First-principles data

Task: estimate the LAK on r²SCAN geometries result for R3m InGaZnO4 with 25% of the In atoms replaced by Nb (3.1×10²¹ cm⁻³) (crystal with Ga and Zn in separate layers, periodic array of neutral dopants, at the undoped r2SCAN lattice, site symmetry 3m, no spin-orbit coupling) (remark: not checked against measurements; another form is close in energy, and other methods may prefer it; its carriers are neither clearly free nor bound).
Answer: mean energy of the minority-spin Nb d level in the conduction band (above the valence band edge) 4.99 eV, bottom of the minority-spin Nb d level in the conduction band (above the valence band edge) 4.44 eV, top of the minority-spin Nb d level in the conduction band (above the valence band edge) 5.78 eV, minority-spin Nb d-level occupancy in the CB 0.0 % and share on Nb of the minority-spin Nb d level in the conduction band 61 %